Simulation summary

BeAg2GeS4 (space group I-4), indium on the germanium site (InGe), 1/4 substitution / r2SCAN+D3(BJ) (remark: doubtful: it includes the strain energy of another functional's geometry) / ΔE_sub: 0.23 eV
Sn2Ge3Si7 (space group Pm), phosphorus on the germanium site (PGe) (site 2 of 3), 1/6 substitution / LDA (remark: doubtful: it includes the strain energy of another functional's geometry) / ΔE_sub: 0.37 eV
Sb2Te3 (space group Fdd2), Pb substituting for Sb, 1 in 12 / optB88-vdW (remark: doubtful: it includes the strain energy of another functional's geometry) / ΔE_sub: -0.30 eV
ordered Mg0.5Zn0.5O (space group C222), aluminum on the zinc site (AlZn) (site 2 of 2), 1/12 substitution / optB86b-vdW (remark: doubtful: it includes the strain energy of another functional's geometry) / ΔE_sub: -2.71 eV
orthorhombic KNbO3, iridium on the niobium site (IrNb), 1/6 substitution / r²SCAN (remark: doubtful) / ΔE_sub: 8.24 eV
NaAgIn2Te4 (space group I-42m), germanium on the indium site (GeIn), 1/8 substitution / PBEsol / ΔE_sub: 1.09 eV
Ca2La2Ir (space group P2/m), Ag substituting for Ir, 1 in 6 / HSE06 / ΔE_sub: 1.98 eV
rock salt InP (space group Fm-3m), zirconium on the indium site (ZrIn), 1/16 substitution / HSE06 (remark: doubtful: it includes the strain energy of another functional's geometry) / ΔE_sub: -2.53 eV